Calculated properties

## Mg₂RuFeO₆ (#146), R3 order with 23% unlike pairs
PET-OMat-S (machine-learned potential) results
energy relative to the R3 ordering with 100% unlike pairs: 2.567 meV per atom

## Na2ScInCl6 (R3), R3 order with 25% unlike pairs
r2SCAN results
remark: doubtful: it includes the strain energy of another functional's geometry
energy relative to the R3 ordering with 100% unlike pairs: -4.874 meV per atom

## NaBi₂TaO₆ (#146), R3 order with 50% unlike pairs
HSE06 results
energy relative to the R3 ordering with 100% unlike pairs: 30.88 meV per atom

## LiNaPb₂Cl₆ (#146), R3 order with 25% unlike pairs
PET-OMAD-S (machine-learned potential) results
energy relative to the R3 ordering with 100% unlike pairs: 12.10 meV per atom

## SnZnGe₂O₆ (#146), R3 order with 29% unlike pairs
r2SCAN results
remark: doubtful
energy relative to the R3 ordering with 100% unlike pairs: -36.19 meV per atom

## NaLiTa₂O₆ (#146), R3 order with 50% unlike pairs
SG4 results
energy relative to the R3 ordering with 100% unlike pairs: 143.2 meV per atom

## RhFeNi2O6 (R3), R3 order with 75% unlike pairs
vdW-DF2 results
remark: doubtful: it includes the strain energy of another functional's geometry
energy relative to the R3 ordering with 100% unlike pairs: -6.237 meV per atom

## ZnAl₂SnO₆ (#146), R3 order with 46% unlike pairs
SevenNet-l3i5 (machine-learned potential) results
energy relative to the R3 ordering with 100% unlike pairs: -22.44 meV per atom

## KScBi₂O₆ (#146), R3 order with 25% unlike pairs
AM05 results
remark: doubtful: it includes the strain energy of another functional's geometry
energy relative to the R3 ordering with 100% unlike pairs: -24.01 meV per atom

## Al₂PbZrO₆ (#146), R3 order with 54% unlike pairs
HSE06 results
remark: doubtful: it includes the strain energy of another functional's geometry
energy relative to the R3 ordering with 100% unlike pairs: 15.35 meV per atom